DFT results

Q: What does r2SCAN give for VPd₄Si₅ (vanadium palladium silicide) (P3m1, no. 156)?
A: The ρ is 6.417 g/cm3, the mean NN distance is 2.447 Å, the lattice parameter a is 3.896 Å, the c-axis length is 12.14 Å and the average Pd-site bond length (8 nearest neighbors) is 2.539 Å.